Computed values

Cs₂TlInCl₄ in No. 10
functional: DFT-PBEsol
mean electronic relative permittivity: 3.374
long-wavelength refractive index (mean over directions): 1.837

ZrAs₂O₆F₂ in No. 164
functional: GAM
mean electronic relative permittivity: 2.968
long-wavelength refractive index (mean over directions): 1.723
birefringence (extraordinary less ordinary index): -0.194